Calculated properties

tetragonal Fe₂CoNi intermetallic (P4/mmm), +0.5% uniaxial strain parallel to [001] / DFT (PBE) / near-Fermi-level density of states (DOS, window half-width ≈ 0.2 eV) 1.141 states/eV per atom / average Fermi velocity 2.393 10⁵ m/s / electron spin polarization in an energy window around E_F -75.01 % / max. atomic spin moment m_s 2.659 Bohr magnetons
orthorhombic Li₂AgSb (lithium silver antimonide) (Cmcm), biaxially strained by +2.4% in the (001) plane, cell otherwise fixed / PET-MAD-S 1.6 (machine-learned potential) (remark: without LO-TO splitting) / highest Γ-point phonon frequency 315 cm⁻¹